| compound | space group | case | method | calculated E_gap [eV] |
|---|---|---|---|---|
| Cs₂LiNF₆ | Fm-3m | pressurized to 9 GPa | EV93 | 2.97 |
| Y₂Fe₂In | Cmmm | biaxially strained by -1.6% in the (010) plane | optPBE-vdW | 0.00 |
| LaV₂O₆ | C2/m | biaxially strained by -1.5% in the (010) plane | PBEsol | 0.00 |
| CdPb₄S₃Se₂ | I4/mmm | same cell size and shape as MgPb₄S₃Se₂ | r²SCAN | 0.94 |
| WMoIr₂Co₄ | Amm2 | under biaxial strain of +1% in the (001) plane, other dimensions fixed | PBEsol | 0.00 |
| Sc₅MnPd₄ | P4/mmm | ferromagnetic (110) sheets with alternating magnetization | r²SCAN | 0.00 |
| InGaSSe | Pmn2₁ | - | GW (G0W0 from PBEsol) | 2.23 |
| Cu5Au5Sn2 | P2 | at 10 GPa | HSEsol | 0.00 |
| C₇H₃ClN₂O₂ | P-1 | pressurized to 1.5 GPa | rVV10 | 2.39 |
| MgHfZn | P4/nmm | - | r²SCAN | 0.00 |
| CaSeF | C2/m | - | HSEsol+SOC | 3.24 |
| LiLu₂OsO₆ | P2₁/c | - | HSE06 | 1.97 |